compound, symmetry, system, functional, remark, result
rhombohedral In2NSb, "R3m, No. 160", "[0001], [11-20] shear strain component = +1.5%", DFT (PBEsol), -, density of states within about 0.2 eV of the Fermi level 0.380 states/eV per atom; mean Fermi velocity 4.985 10⁵ m/s; energy relative to the unstrained cell 0.122 meV/atom; shear stress 0.113 GPa
rhombohedral HfSTe, "R-3m, No. 166", under 4 GPa, SCAN+rVV10, -, density of states within about 0.2 eV of the Fermi level 0.215 states/eV per atom
rhombohedral TaVCo3Cu, "R3m, No. 160", -, r2SCAN meta-GGA, "doubtful: the cells may be in different spin or electronic states, so their differences needn't come from the stated change", density of states within about 0.2 eV of the Fermi level 1.105 states/eV per atom
monoclinic Pt2Pd5, "C2/m, No. 12", -, DFT (PBEsol), -, density of states within about 0.2 eV of the Fermi level 1.944 states/eV per atom
orthorhombic PtSn4, "Ccce, No. 68", "[010], [001] shear strain component = +0.75%", DFT-LDA, -, density of states within about 0.2 eV of the Fermi level 0.328 states/eV per atom
tetragonal Nb5Au3, "P4/mmm, No. 123", -, DFT-LDA, -, density of states within about 0.2 eV of the Fermi level 0.725 states/eV per atom
hexagonal BaAu2, "P6/mmm, No. 191", -, DFT (PBEsol), -, density of states within about 0.2 eV of the Fermi level 0.325 states/eV per atom; mean Fermi velocity 6.802 10⁵ m/s; shear modulus (Hill average) 18.05 GPa; Young's modulus (Hill average) 48.69 GPa; elastic constant C11 102.7 GPa; elastic constant C12 74.44 GPa
rhombohedral Mn2Pd4InAs, "R-3m, No. 166", cell parameters taken from Mn2Pd4InSb, HSE06 hybrid DFT, -, density of states within about 0.2 eV of the Fermi level 0.282 states/eV per atom; spin polarisation near the Fermi level -17.10 %; largest spin moment on one atom 4.527 μB
cubic Au2Si, "Fm-3m, No. 225", -, SCAN, -, density of states within about 0.2 eV of the Fermi level 0.334 states/eV per atom; mean Fermi velocity 12.46 10⁵ m/s
monoclinic Pt7In3, "C2/m, No. 12", -0.8% [010] uniaxial strain, AM05, -, density of states within about 0.2 eV of the Fermi level 0.549 states/eV per atom
MoCu3Se4, P-43m, -, DFT-LDA, -, density of states within about 0.2 eV of the Fermi level 0.858 states/eV per atom; shear modulus (Hill average) 18.76 GPa; Young's modulus (Hill average) 48.76 GPa; elastic constant C11 64.92 GPa; elastic constant C12 28.30 GPa; elastic constant C44 19.07 GPa
monoclinic Ba2Pt6Si, "C2/m, No. 12", cell parameters taken from Ca2Pt6Si, HSE06 hybrid DFT, -, density of states within about 0.2 eV of the Fermi level 0.211 states/eV per atom
orthorhombic Ti2V2CN3, "Cmmm, No. 65", -, TPSS, -, density of states within about 0.2 eV of the Fermi level 0.519 states/eV per atom
rhombohedral Y4As3, "R-3m, No. 166", under 4 GPa, AM05, -, density of states within about 0.2 eV of the Fermi level 0.365 states/eV per atom
cubic Fe5Al3, "Im-3m, No. 229", (001)-plane biaxial strain: +1%, PBEsol+SOC, -, "density of states within about 0.2 eV of the Fermi level 0.992 states/eV per atom; largest spin moment on one atom 2.145 μB; largest orbital moment on one atom, in size 0.046 μB"
monoclinic ZrTaSnS6, "Cm, No. 8", -, LAK, -, density of states within about 0.2 eV of the Fermi level 0.250 states/eV per atom
Ag3Cu3Ga2, Pmmm, -, WC, -, density of states within about 0.2 eV of the Fermi level 0.303 states/eV per atom
rhombohedral Co5Pd3, "R3m, No. 160", under 2.5 GPa, r2SCAN meta-GGA, -, density of states within about 0.2 eV of the Fermi level 0.829 states/eV per atom; spin polarisation near the Fermi level -66.13 %; largest spin moment on one atom 2.148 μB
tetragonal UIn, "P4/mmm, No. 123", -, optB88-vdW, -, density of states within about 0.2 eV of the Fermi level 1.752 states/eV per atom; mean Fermi velocity 2.502 10⁵ m/s; spin polarisation near the Fermi level 33.24 %
tetragonal Cu2SnSiP4, "I-4, No. 82", -, r2SCAN meta-GGA, -, density of states within about 0.2 eV of the Fermi level 0.486 states/eV per atom
Sc2Pb, P4/nmm, on the lattice of Sc2Sb, r2SCAN meta-GGA, -, density of states within about 0.2 eV of the Fermi level 0.560 states/eV per atom
trigonal HfZrVS6, "P312, No. 149", -, r2SCAN+rVV10, -, density of states within about 0.2 eV of the Fermi level 0.508 states/eV per atom; spin polarisation near the Fermi level 98.05 %; largest spin moment on one atom 1.216 μB
ZrTa2C3, I4/mmm, "+2.4% uniaxial strain along [100], other dimensions held", DFT (PBEsol), -, "density of states within about 0.2 eV of the Fermi level 0.305 states/eV per atom; energy relative to the unstrained cell 10.84 meV/atom; uniaxial stress, positive in tension 12.33 GPa"
CdPt5Pd2, I4/mmm, +5.4% shear strain between [001] and [100], DFT-LDA, -, density of states within about 0.2 eV of the Fermi level 1.170 states/eV per atom